First-principles data

Within SevenNet-0 (machine-learned potential), K2La2ZrSn3O12 in I4mm (remark: doubtful: the cell and its end members may not have kept one structure) is found to have an alloy formation enthalpy from the P4/mmm parent compounds KLaSn2O6 and KLaZr2O6 of -14.81 meV per atom.